First-principles data

Calculations on a free-standing 2D crystal of B2F2O3Pb in P31m (1-layer) with TPSS (remark: doubtful) yield a conduction band minimum below the vacuum level of 6.77 eV.
Calculations on AsClSe in P21/m with LDA yield a reciprocal of the direction-averaged inverse hole effective mass of 1.053 m0.
Calculations on the (110) face of GaIn2Mg in I-4m2 (4.4 Å thin film) with r²SCAN yield a surface energy per unit area of 0.58 J/m2.
Calculations on the (110) face of Co4Ni3 in Immm (8.0 Å thin film) with EAM (force field) yield a surface energy per unit area of 2.79 J/m2.
With HSE06+D3(BJ), we obtain for a neutral vacancy on the hafnium sublattice (V(Hf)) (site 2 of 4) in Hf4SSe3Te4 in Pm (24-atom cell, chemical potentials of the pure elements) (remark: doubtful: it includes the strain energy of another functional's geometry) an E_f of 5.80 eV.
With GGA-PBEsol, we obtain for a neutral magnesium-on-zirconium antisite defect (Mg(Zr)) (site 2 of 2) in C2InMgZr4 in P-6m2 (32-site supercell) a density of states within about 0.4 eV of the Fermi energy of 0.533 states/eV per atom.
Calculations on a neutral vacancy on the aluminum sublattice (v(Al)) in Al2TiV in P4/mmm (36-atom cell, chemical potentials of the pure elements) with r²SCAN yield an E_f of 3.14 eV.
With GGA-PBEsol, we obtain for Ag2I4Te in I4/m a CBM effective mass of 0.54 m0.
Calculations on a neutral tin-on-silver antisite defect (Sn(Ag)) in Ag3Se3Sn in R-3 (28-site supercell) with r²SCAN yield an average outward displacement of the defect's nearest neighbors of 0.035 Å and a maximum host-atom displacement Δr_max of 0.459 Å.
With PBEsol+DMFT, we obtain for titanium incorporated on the indium sublattice (Ti(In)) in wolframite-type InO4V in P2/c (1 out of 4) a long-time d-shell moment in the paramagnet (maximum over sites) of 0.943 μ_B and a largest instantaneous d-shell magnetic moment of 1.582 μ_B.
Calculations on BeS2Zn in I-42d with HSE yield a ΔE_f of -1.04 eV/atom.
Calculations on the (11-20) surface of InAlSb2 in R3m (11.2 Å film) with PBEsol+D3 (remark: doubtful: it includes the strain energy of another functional's geometry) yield a surface energy per unit area of 0.67 J/m2.
With PET-OMAD-S (machine-learned potential), we obtain for Cu3Ga3Pd in P63/m a ΔE_f of -0.25 eV/atom.
With PET-MAD-S 1.6 (machine-learned potential), we obtain for the (10-10) face of Mo2Zn in P-3m1 (11.5 Å thin film) a surface energy per unit area of 3.13 J/m2.
With HSE12, we obtain for the (010) face of Br5Fr2Na3 in C2/m (7.0 Å thin film) a calculated min. direct gap of 4.871 eV.
With HSE12s, we obtain for the (010) face of RuTi3 in Cmcm (17.7 Å thin film) a work function Φ of 4.19 eV.
With HSE, we obtain for sulfur incorporated on the oxygen sublattice (S(O)) in a sheet of Ge2O3 (1 out of 18) (remark: doubtful: it includes the strain energy of another functional's geometry) a substitution energy E_sub of 2.98 eV.
With r²SCAN+D3(BJ), we obtain for Pt4S3Se3Te2 in Cm a mean spacing of neighbouring layers of 10.43 Å.
Calculations on the (100) surface of TlAuI6 in C2/m (14.4 Å film) with r²SCAN yield an average distance from each atom to its closest neighbor of 2.797 Å, a film thickness t from the outermost nuclear positions of 12.88 Å and a minimum distance between any two atoms of 2.579 Å.
With HSE03, we obtain for the (100) surface of Pd8Al2Sb in C2/m (13.2 Å film) a density of states within about 0.2 eV of the Fermi energy of 0.309 states/eV per atom.
Calculations on the (10-10) face of Ga2GeRh2 in P-3m1 (14.3 Å thin film) with N12 yield a work function Φ of 4.19 eV.
With GGA-PBEsol, we obtain for O6ScTaZr in P42nm a Debye temperature from elastic wave velocities of 566.4 K.
Calculations on In substituting for Y in tetragonal YNbO4 in I41/a (1 in 8) with r²SCAN+rVV10+SOC yield a substitution energy E_sub of 6.21 eV.
Calculations on GeMn2Ni3 in R-3m with HSE yield a density of states within about 0.4 eV of the Fermi energy of 0.342 states/eV per atom, a spin polarisation of the electronic states near the Fermi level of -26.52 % and a maximum local spin moment of 4.268 μ_B.